atomic F adlayer on Si-terminated tetragonal WSi<sub>2</sub>(112), 1.24 nm² cell / rev-vdW-DF2 (remark: the surface itself rearranges; may be far too high, as forms that rebuild the surface were set aside) / φ (coverage 19.3 nm⁻²): 6.34 eV / q<sub>Bader</sub> per adsorbate (average, 19.3 nm⁻²): -0.84 e / φ (coverage 23.3 nm⁻²): 7.44 eV / q<sub>Bader</sub> per adsorbate (average, 23.3 nm⁻²): -0.84 e
clean Si(001)-(2×1) with rebonded SB steps, reaction Ge2H6(g) → Ge2H5* + H* (dissociative adsorption) at two neighbouring rebonded atoms at a step's foot (bare Si and bare Si), 4.73 nm² cell / r2SCAN+rVV10 (remark: not checked against measurements; other bonds change too; the steps were kept buckled, though a level form with spins is lower in some methods) / ΔE<sub>ads</sub> before reaction (negative if bound): -0.80 eV
Si_Ga with added H near the a-HfO<sub>2</sub>/a-InGa<sub>3</sub>Zn<sub>2</sub>O<sub>8</sub> interface, 3.0 Å into the amorphous InGa3Zn2O8 from interface 1 / r²SCAN (remark: one site in one model; shallow levels aren't counted) / charge state stable throughout the band gap of amorphous InGa<sub>3</sub>Zn<sub>2</sub>O<sub>8</sub>: 2 e
hydrogen-covered GaN(0001), neutral Mg atom on Ga's site, H on three top atoms in four, 1.05 nm² cell / rev-vdW-DF2//r2SCAN+rVV10 (remark: r2SCAN+rVV10 missed its lab check; includes a rearrangement of the surface; other bonds change too; the polar slab has an unscreened field) / segregation energy from the fifth atomic layer to the top atomic layer (a covered site) (negative if favourable): -0.54 eV
Mg-Si co-doped h-BN-like AlN (25% Mg, 25% Si of cation sites), constrained to be planar, stress-free, one quasi-random Al24Mg12Si12N48 cell / r2SCAN+rVV10 (remark: not checked against measurements) / lattice constant a: 3.305 Å / unit-cell parameter c: 4.160 Å
B3-type GaN with Sc at 25% cation-site occupancy, stress-free, one quasi-random Ga36Sc12N48 cell / HSE06 on r2SCAN+rVV10 geometries (remark: not checked against measurements) / valence band offset relative to the wurtzite phase (anion-aligned): -0.14 eV / E<sub>CBM</sub> − E<sub>CBM</sub>(wurtzite), aligned at the anions: -0.20 eV
AlH<sub>3</sub>(N(CH<sub>3</sub>)<sub>3</sub>) on CoAl(110), mixed Al/Co termination / r2SCAN+rVV10//rev-vdW-DF2 (remark: the same calculation in rev-vdW-DF2 missed its lab check; the slab's lower magnetic state isn't used) / energy of adsorption (negative = exothermic): -3.92 eV / formation energy w.r.t. Al(s) + CH<sub>4</sub>(g) + NH<sub>3</sub>(g) + H<sub>2</sub>(g): -0.99 eV
pristine TiN(100), O atom (bonded to O, and to Ti of the surface; one of 2 alike) of intact adsorbed O3, coverage 0.86 per nm² / PBEsol ΔSCF on r2SCAN+rVV10 geometries (remark: its lab check passed, but had no case like this; at best metastable, as a reacted form is lower) / O 1s BE (vs. E<sub>F</sub>, one-point calibration to experiment): 531.01 eV
the gas-phase reaction Bi(NEt2)3 → Bi(NHEt)(NEt2)2 + C2H4 / ωB97M-V//PBE0-D3(BJ) (remark: not checked against measurements) / one-step enthalpy of the transition state relative to the reactants at 298 K: 252.6 kJ/mol / single-step Gibbs free energy barrier at 298 K and 1 bar: 256 kJ/mol / single-step Gibbs free energy barrier at 500 K and 1 bar: 256 kJ/mol / single-step Gibbs free energy barrier at 700 K and 1 bar: 256 kJ/mol
the reaction SiF(CH3)3* → Si(CH3)3* + F* on Mo(110) / optB88-vdW//rev-vdW-DF2 (remark: the same calculation in rev-vdW-DF2 missed its lab check) / activation energy from the adsorbed reactant: 0.75 eV / energy of the activated complex relative to the reactant in the gas phase: 0.11 eV
beryllium- and zirconium-codoped wurtzite AlN, with 12.5% and 12.5% of cation sites occupied, respectively, stress-free, one quasi-random Al36Be6Zr6N48 cell, single domain / LDA (remark: not checked against measurements; linear only in small strains; functionals disagree widely) / e33: 2.49 C m⁻²
hexagonal Ru in #194, lead on a ruthenium site at a coherent twin boundary (CTB) on (10-11) / r²SCAN / Bader charge of Pb on the tighter site in the fault plane: 0.29 e / Pb nearest-neighbour distance at the tighter fault-plane site: 2.65 Å / Bader charge of Pb far from the fault: 0.34 e / nearest-neighbor distance of Pb far from the fault: 2.736 Å / ΔV<sub>rel</sub> at a site remote from the fault plane: 8.3 Å3
H3O⁺-mediated Al–As bond hydrolysis in AlCl2(H2O)–AsH2 (AlAs cluster model) in aqueous solution, 3 extra explicit H2O, [etchant] = 1 M, hydrolysis pathway / ωB97M-V/C-PCM//B3LYP-D4 (remark: this method missed its lab check; the metal has fewer neighbors than in many solids, so may react far more easily than its film; the metal may hold too few waters; ωB97M-V's barriers on metals are below measured ones) / ΔG‡ at 25 °C (maximum rise in G from the reactants or any prior minimum): 49.8 kJ/mol / log10 of the pseudo-first-order Eyring rate constant per bond in s⁻¹ at 25 °C and 1 mol/L etchant: 4.1
dissociation of CHNH* into HCN* and H* on the Si-terminated TiSi(210) surface (lattice parameters b < c < a) / r2SCAN+rVV10//rev-vdW-DF2 (remark: the same calculation in rev-vdW-DF2 missed its lab check) / activation energy from the adsorbed reactant: 1.34 eV
amorphous SiO<sub>2</sub> surface with an OH density of 4.1 nm⁻², etch step (*O)3Si(OH) + HF(g) + H2O(g) → (*O)3SiF + H2O(g) + H2O(g) (HF replacing OH, with H2O as the proton's relay), at a site where one Si atom starts bonded to O at 1.60, O at 1.63, O at 1.64, O at 1.64 Å, 1.45 nm² cell / RPBE//r2SCAN+rVV10 (remark: r2SCAN+rVV10 missed its lab check on barriers; one patch of a glass that a learned potential made; one site of one small amorphous model; the surface is metastable, as it has a lower form) / activation energy from the adsorbed state: 1.01 eV / relative energy of the transition state, with the separated reactants as zero: 0.23 eV / reverse barrier height referenced to the adsorbed products: 1.02 eV / overall barrier height with desorption, max(E<sub>j</sub> − E<sub>i</sub>) for state j after state i: 1.01 eV
gas-phase ion-pair dissociation e⁻ + SiCl<sub>3</sub>I → SiCl<sub>3</sub>⁺ + I⁻ + e⁻ / CCSD(T)//ωB97X-D3(BJ) (remark: not checked against measurements) / thermodynamic threshold (T = 0 K): 7.95 eV